Calculated properties

[DFT (r2SCAN)] Cu diffusion along the coincidence interface between Ru (0001) and the Ti-terminated (111) face of TiN, near-coincidence 16:13 cell, rotated through 13.9°, TiN layer under 0.3% and 0.3% in-plane strain (remark: this method missed its lab check; an idealized interface): energy penalty for substitutional occupancy by Cu relative to its most stable state there = 0.00 eV, excess energy of the Cu_Ru–V_Ru defect complex over the most favorable Cu state there = 1.56 eV